First-principles data

| Crystal | Symmetry | Theory | Heat of formation [eV atom⁻¹] |
|---|---|---|---|
| Ca3Ni4Sn2 | C2/m | DFT-r2SCAN | -0.35 |
| Tl2ZnBr4 | P21/m | r²SCAN+rVV10 | -1.00 |
| Ca8In2Bi | C2/m | DFT-r2SCAN | -0.48 |
| Ca2SiN2 | Cmce | DFT-r2SCAN | -1.19 |
| K2Ca(SO4)2 | R-3m | DFT-r2SCAN | -2.20 |
| K2CuPt2O6 | C2/m | DFT-r2SCAN | -1.04 |
| Sc6P5S | C2/m | DFT-r2SCAN | -1.81 |
| SrMg2Zn2Ge2 | R-3m | DFT-r2SCAN | -0.30 |
| Pd6AuGe | P4/mmm | DFT-r2SCAN | -0.20 |
| Sc6MnGa2 | P-62m | DFT-r2SCAN | -0.35 |
| C5H7Cl2N5 | Pnma | r²SCAN+rVV10 | -0.28 |
| SrAu4Ga2Sn | R-3m | DFT-r2SCAN | -0.37 |
| SrZn3Sn2 | C2/m | DFT-r2SCAN | -0.24 |
| Ag6Au5Sn | Immm | DFT-r2SCAN | -0.06 |
| Na3CrH6 | R-3 | DFT-r2SCAN | -0.26 |
| LaCuSiN | P4/nmm | DFT-r2SCAN | -1.03 |
| CaCrF6 | R-3 | r²SCAN+U | -3.27 |
| potassium lutetium double molybdate (KLuMo2O8) | Pbcn | DFT-r2SCAN | -2.62 |
| Pd6Ag3Ge | P21/m | DFT-r2SCAN | -0.20 |
| IrCuZn | P3m1 | DFT-r2SCAN | -0.06 |
| BaSrGa4 | Immm | DFT-r2SCAN | -0.58 |
| Sc2RuGa | P4/mmm | DFT-r2SCAN | -0.66 |
| La21Mn8Si7C12 | Fm-3m | DFT-r2SCAN | -0.44 |
| Cs2AuZnO | P21/m | r²SCAN+rVV10 | -0.85 |
| Pd8Si2P | C2/m | DFT-r2SCAN | -0.58 |
| ScAlTeO6 | P-31c | DFT-r2SCAN | -2.51 |
| lithium hexafluorozirconate (Li2ZrF6) | P-31m | DFT-r2SCAN | -3.69 |
| Ca2AgIn8 | P4/mmm | DFT-r2SCAN | -0.32 |
| EuPtIn4 | Cmcm | DFT-r2SCAN | -0.64 |
| BaFeF4 | Cmc21 | r²SCAN+U | -3.38 |
| Zr3Fe4Ge2 | P-62m | DFT-r2SCAN | -0.43 |
| Th3BSe2 | C2/m | r²SCAN+rVV10 | -1.36 |